Calculated properties

orthorhombic Ti5LuHfSc (Amm2, orthorhombic) was studied in MACE-MPA-0 (machine-learned potential) (remark: without LO-TO splitting), where its highest phonon wavenumber at q = 0 (without LO–TO splitting) equals 203 cm-1.
Within PET-OMat-S (machine-learned potential), rhombohedral SnGe3Si10 (R3m, rhombohedral) (-1% equibiaxial strain in (0001)) is found to have an E(ε) − E(0) of 2.351 meV atom⁻¹ and a mean biaxial stress (tension positive) of -1.758 GPa.
monoclinic Pt6Rh2CoSc3 (C2/m, monoclinic) (-3.6% equibiaxial strain in (001)) was studied in r2SCAN, where its net magnetization equals 0.2 μB/atom.
Ca2MnO3 (Immm) (+3.6% uniaxial strain along [010], other dimensions held) was studied in r2SCAN (remark: doubtful), where its electron effective mass m* equals 1.03 m_0.
IrGe (F-43m) was studied in PBEsol, where its B0 equals 138 GPa.
hexagonal AlAg2Ca (P6_3/mmc, hexagonal) was studied in LDA, where its density of states within about 0.2 eV of the Fermi energy equals 0.412 states/eV per atom.
triclinic C6H16B2Cl4N2 (P-1, triclinic) (+3% equibiaxial strain in (001)) was studied in r2SCAN+D3(BJ), where its E(ε) − E(0) equals 1.113 meV atom⁻¹ and its mean biaxial stress (tension positive) equals 0.514 GPa.
AlNb2Mo (Immm) was studied in r2SCAN+rVV10, where its density of states within about 0.2 eV of the Fermi energy equals 0.769 states/eV per atom and its mean Fermi velocity ⟨vF⟩ equals 3.202 10⁵ m/s.
monoclinic ZrCu2Tl2Se4 (C2/m, monoclinic) (+0.5% equibiaxial strain in (001)) was studied in r2SCAN, where its atomic volume equals 24 Å^3/atom.
Within MACE-MPA-0 (machine-learned potential), rhombohedral V2NbMoC3 (R3m, rhombohedral) is found to have a polycrystalline shear modulus in the Voigt-Reuss-Hill approximation of 110.0 GPa, an isotropic Young's modulus in the Voigt–Reuss–Hill (VRH) scheme of 292.8 GPa, an elastic stiffness c11 of 464.3 GPa, an elastic stiffness c12 of 188.9 GPa, an elastic stiffness c13 of 218.1 GPa and an elastic stiffness c33 of 425.3 GPa.
Within PBEsol+DMFT, monoclinic Ni3CoFe2 (P2/m, monoclinic) is found to have a maximum long-time d-shell magnetic moment in the paramagnetic phase of 2.327 μB and a largest instantaneous d-electron local moment of 2.638 μB.
Within r2SCAN, orthorhombic Al3CuPtCo (Cmmm, orthorhombic) is found to have an atomic volume of 13 Å^3/atom.
hexagonal W3TaSe8 (P-6m2, hexagonal) was studied in r2SCAN+rVV10, where its ΔEf equals -0.7 eV atom⁻¹.
trigonal NiS2 (P-3m1, trigonal) was studied in RPA@r2SCAN, where its ΔEf equals -0.3 eV atom⁻¹. When NiS2 (Pa-3) is measured, the formation enthalpy is -34 kcal/mol, or -0.491 eV/atom (298 K).
Within PET-MAD-S 1.6 (machine-learned potential), monoclinic Ga5In3C6 (Pm, monoclinic) is found to have a lowest zone-center optical phonon frequency (negative if imaginary) of 55.86 cm-1.
Within GW (G₀W₀@PBE), cubic IrCoRuNb (F-43m, cubic) is found to have a calculated band-gap energy of 0.0 eV.